Computed values

Formula, Symmetry, Theory, E_f [eV per atom]
cadmium mercury magnesium selenide CdHgMg₃Se₅, No. 44, PET-MAD-S 1.6 (machine-learned potential), -1.1